Compound	Symmetry	Method	Remark	ω_max(Γ) [1/cm]
BaBiPO6	P312	DFT (PBEsol)	without LO-TO splitting	694